At the DFT-r2SCAN level, Ti3Nb2Ge3 (space group P6_3/mcm) shows a volumetric mass density of 6.78 g/cc, a decomposition energy (negative if stable) of 47 meV/atom, a cohesive energy (E_coh) of 5.46 eV/atom and a Fermi-level density of states of 0.65 per eV per atom. At the r²SCAN+rVV10 level, ottemannite Sn2S3 (space group Pnma) shows a volumetric mass density of 4.67 g/cc, a decomposition energy (negative if stable) of -1 meV/atom and a cohesive energy (E_coh) of 3.76 eV/atom. As measured, Sn2S3 (Pnma) has a density of 4.87 g/cm³ (ottemannite, synthetic). At the DFT-r2SCAN level, Ga4GeSb2Se (space group I-4) shows a volumetric mass density of 5.33 g/cc, a decomposition energy (negative if stable) of 18 meV/atom and a cohesive energy (E_coh) of 3.13 eV/atom. According to DFT-r2SCAN, wurtzite-stannite Cu2MgSiSe4 has a volumetric mass density of 4.68 g/cc, a decomposition energy (negative if stable) of 14 meV/atom and a cohesive energy (E_coh) of 3.68 eV/atom. In the lab, Cu2MgSiSe4 (Pmn21) shows a density of 4.676 g/cm³ (orthorhombic, single crystal, calculated from X-ray cell). At the DFT-r2SCAN level, YSc2N3 (space group P-3m1) shows a volumetric mass density of 4.91 g/cc, a decomposition energy (negative if stable) of 55 meV/atom and a cohesive energy (E_coh) of 6.47 eV/atom. At the DFT-r2SCAN level, Sr3CaMn2FeO10 (space group I4mm) shows a volumetric mass density of 5.30 g/cc, a decomposition energy (negative if stable) of 27 meV/atom, a cohesive energy (E_coh) of 5.34 eV/atom and a Fermi-level density of states of 0.07 per eV per atom. At the DFT-r2SCAN level, HfNb2Mo (space group Immm) shows a volumetric mass density of 10.48 g/cc, a decomposition energy (negative if stable) of 20 meV/atom, a cohesive energy (E_coh) of 6.27 eV/atom and a Fermi-level density of states of 1.02 per eV per atom. According to DFT-r2SCAN, Lu6PtBi2 (space group P-62m) has a volumetric mass density of 11.66 g/cc, a decomposition energy (negative if stable) of 20 meV/atom, a cohesive energy (E_coh) of 4.78 eV/atom and a Fermi-level density of states of 0.58 per eV per atom. At the DFT-r2SCAN level, Li3AuTl2 (space group P4/mmm) shows a volumetric mass density of 9.39 g/cc, a decomposition energy (negative if stable) of -3 meV/atom, a cohesive energy (E_coh) of 2.40 eV/atom and a Fermi-level density of states of 0.29 per eV per atom. According to DFT-r2SCAN, MgTeO4 (space group Pbcn) has a volumetric mass density of 5.28 g/cc, a decomposition energy (negative if stable) of 35 meV/atom and a cohesive energy (E_coh) of 4.30 eV/atom. At the DFT-r2SCAN level, CuP2 (space group P2_1/c) shows a volumetric mass density of 4.35 g/cc, a decomposition energy (negative if stable) of -23 meV/atom and a cohesive energy (E_coh) of 3.73 eV/atom. As measured, it has a density of 4.2 g/cm³. According to DFT-r2SCAN, Y3Bi2Te (space group Immm) has a volumetric mass density of 7.29 g/cc, a decomposition energy (negative if stable) of -1 meV/atom, a cohesive energy (E_coh) of 4.49 eV/atom and a Fermi-level density of states of 0.32 per eV per atom. At the DFT-r2SCAN level, Ba2NbO4 (space group I4/mmm) shows a volumetric mass density of 6.36 g/cc, a decomposition energy (negative if stable) of 6 meV/atom, a cohesive energy (E_coh) of 6.15 eV/atom and a Fermi-level density of states of 0.30 per eV per atom. At the DFT-r2SCAN level, Ca4Al2Si2O11 (space group R-3c) shows a volumetric mass density of 3.62 g/cc, a decomposition energy (negative if stable) of 38 meV/atom and a cohesive energy (E_coh) of 6.24 eV/atom. At the DFT-r2SCAN level, DyCu6O8Cl (space group Fm-3m) shows a volumetric mass density of 6.08 g/cc, a decomposition energy (negative if stable) of -26 meV/atom and a Fermi-level density of states of 0.11 per eV per atom. At the r²SCAN+U level, PbNi(BO3)2 (space group R-3) shows a volumetric mass density of 6.35 g/cc and a decomposition energy (negative if stable) of -12 meV/atom.